compound, system, theory, shortest Hf-Cl bond distance [angstrom], longest Hf–Cl bond [angstrom], adsorbate–surface Hf–S bond length [angstrom], adsorbate–surface Hf–Zn bond length [angstrom], height relative to the topmost heavy atom of the surface before adsorption [angstrom]
bare zinc-blende ZnS(110), "Hf atom (bonded to 4 Cl, and to 2 S and Zn of the surface) of intact adsorbed HfCl4, coverage 0.82 per nm²", r2SCAN+rVV10, 2.31, 2.49, 2.83, 3.06, 2.1